DFT results

- MgZn2O3 (Cmc2_1), ordered, space group Cmc21, 44% unlike pairs: SevenNet-l3i5+D3(BJ) (machine-learned potential) energy relative to the Cmc21 order with 33% unlike pairs -1.041 meV/atom